1. PtZr2Mg (space group No. 99), (110)-oriented surface, 4.7 Å thick layer: r2SCAN+SOC theoretical VBM–CBM gap 0.00 eV
2. AuPd3Fe (space group No. 15): PBEsol N(E) within ~0.4 eV of EF 0.811 states/eV per atom, spin polarisation of the electronic states near the Fermi level -44.11 %, maximum local spin moment 3.267 μB
3. AlMg5Ca6 (space group No. 71), (001)-oriented surface, 8.2 Å thick layer: r²SCAN N(E) within ~0.2 eV of EF 0.812 states/eV per atom
4. Na4AlGaF10 (space group C2/m): SevenNet-0+D3(BJ) (machine-learned potential) volume 12.8 Å3/atom
5. CuAsSe2 (space group Pnma), sheet, 1 layer: rVV10 E_vac − E_CBM 4.54 eV
6. Mo4Zr4CN7 (space group No. 6): HLE17 N(E) within ~0.4 eV of EF 0.441 states/eV per atom
7. Al3Au2PtZr2Hf (space group No. 38), In_Au defect, 1-in-8 replacement: r2SCAN+rVV10 N(E) within ~0.4 eV of EF 0.335 states/eV per atom
8. PdTl2F6 (space group Fm-3m), Ge substituting for Tl, 1 in 8: HSE06 (remark: doubtful: it includes the strain energy of another functional's geometry) substitution energy 0.96 eV
9. wurtzite InN (space group No. 186), Mo_In defect, 1-in-18 replacement: HSE06 (remark: doubtful: the moment doesn't fit the electron count, so bands are partly filled on this k-mesh) theoretical largest energy gap near the Fermi level 0.837 eV, theoretical HOMO-LUMO gap 0.000 eV, net spin magnetisation per cell 2 μB, maximum local spin moment 1.572 μB [measured: undoped InN (P63mc): band gap 0.7 eV (approximate)]
10. Bi2Ti6N (space group No. 164), (0001)-oriented surface, 19.2 Å thick layer: HSE06 N(E) within ~0.2 eV of EF 0.706 states/eV per atom
11. K2HOBr (space group P21/m), (010) surface, 8.4 Å film: TASK VBM depth below vacuum 5.05 eV
12. Zn2CdMg2Te5 (space group No. 119), Sb_Mg defect, 1-in-6 replacement: r²SCAN a 4.462 Å, c lattice constant 32.74 Å, relative change in mean atomic volume 2.133 %
13. Sn3S4Se2, neutral Se-on-Sn antisite (next to 5 S and 1 Se) in a sheet, 27-atom cell: r²SCAN height difference Δz between the highest and lowest atoms 3.245 Å, mean outward displacement of first-shell atoms from the defect site -0.025 Å, max. displacement of host atoms 0.031 Å
14. CdHgTe2 (space group Pnma): r²SCAN theoretical VBM–CBM gap 0.77 eV
15. NaBS2 (space group No. 167), As_S defect (2-fold site), 1-in-24 replacement: r2SCAN+D3(BJ) net spin magnetisation per cell 1 μB, maximum local spin moment 0.220 μB
16. Sc2InN3 (space group Pmmm), neutral N interstitial, 24-atom cell: r²SCAN max. displacement of host atoms 0.635 Å
17. Zn11Yb (space group No. 141), neutral Yb_Zn defect (site 2 of 3), 24-atom simulation cell: HSE06 N(E) within ~0.4 eV of EF 0.229 states/eV per atom
18. K2FrH3 (space group No. 164): PET-MAD-S 1.6+D3(BJ) (machine-learned potential) lowest zone-center optical phonon frequency (negative if imaginary) 45.28 cm^-1
19. ZnNiY2 (space group No. 123), (110)-oriented surface, 12.1 Å thick layer: mBEEF theoretical VBM–CBM gap 0.00 eV
20. AgPtRh (space group No. 129), Cu_Ag defect, with 25% copper: PBEsol N(E) within ~0.4 eV of EF 0.948 states/eV per atom
21. In3GaP2Sb2 (space group R3m), neutral In-on-Ga antisite, 32-atom cell, from the pure elements: MACE-MPA-0 (machine-learned potential) ΔEf 0.33 eV
22. zinc-blende GaSb (space group F-43m): HSE06 theoretical largest energy gap near the Fermi level 0.745 eV, theoretical HOMO-LUMO gap 0.745 eV [measured: band gap 0.73 eV (zinc blende, 300 K, direct)]
23. PdBa2PH (space group No. 11), (010)-oriented surface, 8.8 Å thick layer: mTASK (remark: doubtful: the result may have an error that comes from the set-up or the analysis) theoretical VBM–CBM gap 1.88 eV
24. CdAg2SiS4 (space group No. 31), Mg_Ag defect, 1-in-8 replacement: PET-OMat-S (machine-learned potential) substitution energy -1.67 eV
25. Ga4In2Te5Se (space group No. 8), 2D slab, number of layers: 2: PET-OMAD-S+D3(BJ) (machine-learned potential) energy of cleavage 0.52 J m-2
26. Ga3Al3P4As2 (space group Cm), neutral P-on-Al antisite (next to 1 As and 3 P), 36-atom cell, from the pure elements: LDA (remark: doubtful: it includes the strain energy of another functional's geometry) ΔEf 2.79 eV
27. Ni2PdB (space group No. 63), (001)-oriented surface, 10.0 Å thick layer: optB88-vdW N(E) within ~0.2 eV of EF 0.630 states/eV per atom
28. CoMnO4 (space group No. 74): r2SCAN+rVV10 (remark: doubtful: the average over energy may be far from the value at the Fermi level itself, and can even change the other way) N(E) within ~0.4 eV of EF 0.217 states/eV per atom, spin polarisation of the electronic states near the Fermi level -90.78 %
29. Al3CoSc4 (space group No. 123), Ir_Co defect, 1-in-4 replacement: PBEsol N(E) within ~0.4 eV of EF 0.501 states/eV per atom, spin polarisation of the electronic states near the Fermi level 2.87 %, net spin magnetisation per cell 2.196 μB, maximum local spin moment 0.918 μB
30. CmPt2 (space group No. 227), neutral V_Pt defect, 24-atom simulation cell: PBEsol mean outward displacement of first-shell atoms from the defect site -0.070 Å, max. displacement of host atoms 0.074 Å
31. Au6InBi5 (space group R32): PET-OMat-S (machine-learned potential) E_form -0.07 eV per atom
32. YPtSn (space group P-62m), (10-10) surface, 6.4 Å film: HSE06 vacuum work function 3.31 eV